Simulation summary

crystal & symmetry & system & theory & remark & result \\
\hline
hexagonal GaN & - & Fe–vacancy defect pair (Fe$_{\mathrm{Ga}}$–V$_{\mathrm{N}}$), charge +3, spin 5/2, about C3v symmetry, nucleus: Ga with 4 N at 1.93 to 1.97 Å, 3.29 Å from the atom with the most spin, mean of 6 alike & PBEsol on HSE06 geometries & - & Voronoi spin population of the atom 0.016 electrons \\
HfO2 & Pca21 & C on O's site, charge -1, spin 1/2, on the O site with 4 Hf at a mean 2.18 Å, about C1 symmetry, nucleus: Hf with 6 O at 2.05 to 2.26 Å and 1 C at 2.13 Å, 2.13 Å from the atom with the most spin & PBEsol on HSE06 geometries & the electron may be partly the host's own & Voronoi spin population of the atom 0.007 electrons \\
diamond cubic Si & Fd$\bar{3}$m, cubic & Se–vacancy defect pair (Se$_{\mathrm{Si}}$–V$_{\mathrm{Si}}$), charge +1, spin 1/2, about Cs symmetry, nucleus: Si with 4 Si at 2.35 to 2.36 Å, 5.89 Å from the atom with the most spin & DD-PBE0 on HSE06 geometries & - & Voronoi spin population of the atom 0.015 electrons \\
alpha-quartz SiO2 & P3221 & interstitial Ag, charge +2, spin 1/2, about C2 symmetry, nucleus: Si with 4 O at 1.58 to 1.69 Å, 2.89 Å from the atom with the most spin, mean of 2 alike & DFT-HSE06 & - & Voronoi spin population of the atom -0.001 electrons; PAW-sphere s spin population of the atom -0.001 electrons; p-projected spin magnetization within the atom's PAW sphere -0.001 electrons; d-orbital spin population in the atom's PAW sphere -0.001 electrons \\
zinc-blende SiGe & F-43m & vacancy of Si, an ordered alloy, charge -3, spin 1/2, about C2v symmetry, nucleus: Si with 4 Ge at 2.40 Å, 6.23 Å from the atom with the most spin, mean of 4 alike & PBEsol on HSE06 geometries & - & Voronoi spin population of the atom 0.009 electrons \\
zinc-blende GaAs & F$\bar{4}$3m, cubic & antisite Ga on the As sublattice, charge +1, spin 3/2, about Td symmetry, nucleus: Ga with 3 As at 2.44 Å and 1 Ga at 2.56 Å, 2.56 Å from the atom with the most spin, mean of 4 alike & PBEsol on HSE06 geometries & the ground state is unsure & Voronoi spin population of the atom 0.172 electrons \\
diamond (C) & - & substitutional Al atom, charge 0, spin 1/2, about C3v symmetry, nucleus: C with 3 C at 1.49 to 1.50 Å and 1 Al at 1.84 Å, with the most spin & r²SCAN on HSE06 geometries & - & Voronoi spin population of the atom 0.268 electrons \\
4H-SiC & - & N–O defect pair (N$_{\mathrm{i}}$–O$_{\mathrm{i}}$), 4H polytype, charge 0, spin 1/2, about Cs symmetry, nucleus: Si with 4 C at 1.84 to 1.89 Å, 2.67 Å from the atom with the most spin, mean of 2 alike & PBEsol on HSE06 geometries & this charge is never the stable one & Voronoi spin population of the atom 0.064 electrons \\
β-Si$_3$N$_4$ & - & interstitial Fe, charge -2, spin 1, about Cs symmetry, nucleus: Si with 4 N at 1.79 to 1.89 Å and 1 Fe at 2.29 Å, 2.29 Å from the atom with the most spin, mean of 2 alike & DFT-HSE06 & - & Voronoi spin population of the atom -0.111 electrons; PAW-sphere s spin population of the atom -0.015 electrons; p-projected spin magnetization within the atom's PAW sphere -0.031 electrons; d-orbital spin population in the atom's PAW sphere -0.015 electrons \\
sinoite (Si$_2$N$_2$O) & - & C–vacancy defect pair (C$_{\mathrm{N}}$–V$_{\mathrm{N}}$), charge -1, spin 1/2, about C1 symmetry, nucleus: Si with 1 O at 1.66 Å, 1 N at 1.75 Å and 1 C at 1.76 Å, 2.99 Å from the atom with the most spin & PBEsol on HSE06 geometries & - & Voronoi spin population of the atom 0.163 electrons \\
rutile SnO$_2$ & - & substitutional C on the O site, charge -1, spin 1/2, about C2v symmetry, nucleus: Sn with 6 O at 2.03 to 2.07 Å, 4.85 Å from the atom with the most spin, mean of 4 alike & DD-PBE0 on HSE06 geometries & - & Voronoi spin population of the atom 0.001 electrons \\
α-Al$_2$O$_3$ & R$\bar{3}$c, rhombohedral & substitutional Zr on the Al site, charge -1, spin 1, about C3 symmetry, nucleus: Al with 6 O at 1.84 to 1.97 Å, 4.76 Å from the atom with the most spin, mean of 3 alike & DFT-HSE06 & - & Voronoi spin population of the atom 0.002 electrons; PAW-sphere s spin population of the atom 0.001 electrons; p-projected spin magnetization within the atom's PAW sphere 0.001 electrons \\
baddeleyite (ZrO$_2$) & - & native Zr interstitial, charge +3, spin 1/2, about C1 symmetry, nucleus: Zr with 7 O at 2.01 to 2.26 Å, 2.96 Å from the atom with the most spin & r²SCAN on HSE06 geometries & - & Voronoi spin population of the atom 0.028 electrons \\